First-principles data

Within r2SCAN, MnFeNi6 [P4/mmm, No. 123] is found to have a magnetic moment per atom of 1.3 μ_B/atom.